Simulation summary

formula & system & theory & remark & bond-averaged S-Ge ICOHP for added S atoms with Ge coordination number 2 [eV] & avg. S-Ge bond order from ICOBI, added S on 2 Ge \\
\hline
initially bare rutile GeO2(110), after replacing 5.6 O per nm² by S & 1.07 nm² cell & r²SCAN+rVV10 & a rebuilt layer, which a real surface needn't reach; from a provisional projection; sensitive to the slab's thickness & -6.15 & 0.87 \\